First-principles data

HSE12 run on CdBi2Te2Se2 [C2] finished: theoretical bandgap energy = 0.90 eV
MS1 run on CsAg2F3 [Immm] finished: theoretical bandgap energy = 0.83 eV